Compound & Space group & Case & Theory & Result \\
\hline
Pd3Bi2CuSn2 & Pmm2 & - & r2SCAN & volume per atom 21.3 Å³ per atom \\
CdI2 & - & sheet, +1.5% biaxial strain in its plane & PET-OMat-S (machine-learned potential) & strain-induced change in total energy 2.271 meV atom⁻¹; average in-plane stress (tensile positive) 0.433 N/m \\
Pb2SnTiO6 & Pmm2, No. 25 & [100], [010] shear strain component = +4.5% & PBE & mean NN distance 2.043 Å; minimum distance from Sn to its nearest neighbors 1.965 Å; longest Sn–X distance (X = first-shell neighbor) 2.078 Å \\
In5B2N7 & R3m, No. 160 & - & GFN1-xTB (tight binding) & volume per atom 14.0 Å³ per atom \\